First-principles data

compound  space group  case  functional  remark  result
Y₄As₃  I-43d, #220  -  r2SCAN+D4  the magnetic order is undecided  largest atomic moment 0.21 μB; magnetisation 0.14 T; size of the spin polarisation at Fermi level 26 %; lead of parallel spins over the best other order 4 meV per magnetic atom
MgPtSi  Pnma, #62  v_Mg⁰ defect  r2SCAN  -  change of the net moment by a vacancy 0.00 μB
Ta₄SiC₂  Cmcm, #63  dilute limit of Cr doping  r2SCAN  -  heat of solution of Cr 0.09 eV; heat of solution of Cr at saturation 0.45 eV; change of volume by one atom of Cr -3.5 Å³
Sc₃MgAg₄  R-3m, #166  (0001) facet  r2SCAN  -  surface energy 1.20 J/m²
pyrochlore scandium pyrosilicate  -  Liᵢ defect  r2SCAN, against HSE06's band edges  -  defect's donor level, below the conduction-band bottom 0.90 eV; defect's deepest level, from the nearer band edge 0.90 eV
ordered Mg₀.₅Cd₀.₅Se₀.₅S₀.₅  P3m1, #156  (11-20) facet  r2SCAN  -  ionization energy 6.11 eV
full-Heusler Ru₂TiSi  -  -  r2SCAN  -  bulk modulus 266 GPa
MgGa₂SiAs₄  I-42m, #121  (102) facet  r2SCAN  on (102), O next to Ga, H to As  barrier to splitting adsorbed H2O in r2SCAN 0.64 eV; energy of H2O's fragments side by side in r2SCAN -0.70 eV; transition-state energy for splitting H2O in r2SCAN -0.457 eV
TaRu₅  P-62m, #189  (11-20) facet  r2SCAN  -  surface energy 2.73 J/m²
SrNi₁₀Sb₆  Pnma, #62  -  r2SCAN  -  formation energy -0.23 eV per atom
TbCl₂F  C2/c, #15  (100) facet  HSE06, as a correction to r2SCAN+rVV10  4f levels left out  ionisation energy by HSE06 8.90 eV; electron affinity by HSE06 2.61 eV
HoNiGe3  Cmmm  (131) surface, no spin  r2SCAN  -  surface energy 1.09 J/m²
Li7Pb2  P-3m1  -  r2SCAN  -  shear modulus 21 GPa; Young's modulus 49 GPa
Y₃CuGe₃  Imm2, #44  (112) facet  r2SCAN  -  surface energy 1.03 J/m²
AgAsO2  C2  (001) surface  r2SCAN  -  surface energy 0.35 J/m²
geikielite (MgTiO3)  R-3  -  r2SCAN  -  depth of the self-trapped hole's level 1.94 eV; hole self-trapping energy 0.70 eV